DFT results

BeO [Pm-3n, #223] by r2SCAN => shear modulus (Hill average) 96.42 GPa, Young's modulus (Hill average) 244.7 GPa, elastic constant C11 402.2 GPa, elastic constant C12 63.74 GPa, elastic constant C44 64.94 GPa [measured: BeO (P63mc): Young's modulus 310 GPa (ceramic); BeO (bromellite, P63mc): shear modulus 161.8 GPa (ultrasonic)]
BaPtS6 [P-1] by PBEsol => shear modulus (Hill average) 10.34 GPa, Young's modulus (Hill average) 26.74 GPa, Poisson's ratio (Hill average) 0.293, longitudinal speed of sound in a polycrystal 3.038 km/s, transverse speed of sound in a polycrystal 1.643 km/s